Within DFT (PBEsol), a (112̄0)-oriented surface of lonsdaleite Ge (4.0-Å-thick slab passivated with hydrogen) is found to have an excess energy per unit surface area vs. the bulk and free H₂ molecules of 0.347 J/m².
A (001)-oriented surface of alpha-Sn (space group Fd3̄m, No. 227) (11.6-Å-thick slab passivated with hydrogen) was studied in AM05, where its excess energy per unit surface area vs. the bulk and free H₂ molecules equals 0.507 J/m².